Simulation summary

Formula & Symmetry & System & Functional & Seebeck coefficient at 300 K (doping 1e+18 per cm³) [μV/K] & Seebeck coefficient at 300 K (doping 1e+19 per cm³) [μV/K] & Seebeck coefficient at 300 K (doping 1e+20 per cm³) [μV/K] \\
\hline
Cs3 H1 O8 Se2 & C2/m & electrons & r²SCAN with spin–orbit coupling & -419 & -227 & -77 \\